SiC (silicon carbide) in No. 36 | a calculation of effective masses (r²SCAN on HSE06's structure, without spin-orbit coupling) | density-of-states mass of the electrons 0.73 mₑ | density-of-states mass of the holes 2.22 mₑ | mean hole mass 1.23 mₑ | electrons' least distance to the next band, among the states near their edge 0.00 eV | electron mass in the lightest direction 0.41 mₑ | electron mass in the heaviest direction 1.55 mₑ; vs observed: SiC (phase not stated): hole mass 1 m_e; SiC (α, P63mc): electron mass 0.6 m_e (averaged effective mass)
Ni2Cu3Al3 in Pn-3m | r2SCAN | bulk modulus 163 GPa
TlV3S6 in No. 8, (20-1) surface plane | r2SCAN | surface energy 0.29 J/m2
La2Ti2Si2O11 in No. 12, ion: Cu, by: interstitial, directions: 1 | a search for hops corrected in HSE06 (with a learned potential, which alone relaxed some or all structures) | migration barrier for interstitial Cu along the easiest path, by HSE06 3.11 eV
YSb3Si4As16Te12 in No. 1 | r2SCAN | volume 32.8 Å³/atom
Pb5La2S8 in C2/m | r²SCAN+rVV10 | density 6.31 g/cm³ | energy above competing phases 87 meV/atom | cohesive energy 4.44 eV/atom
Ge2Si5H2 in No. 8 | r²SCAN+D4 | formation energy 0.04 eV/atom
SrPoO3 in No. 148, (0001) surface plane | r2SCAN | surface energy 0.37 J/m2
Ba5BiMo4O8F21 in No. 1 | HSE06 | computed band gap 4.71 eV
Ni3Be2 in No. 139 | r2SCAN | net magnetic moment 0.00 μB/atom
CaRh2Sn in No. 225 | r2SCAN | computed band gap 0.00 eV
Li7BiS2 in No. 12 | DD-r²SCANH with spin-orbit coupling | excess of the least direct gap over the band gap by DD-r2SCANH 0.12 eV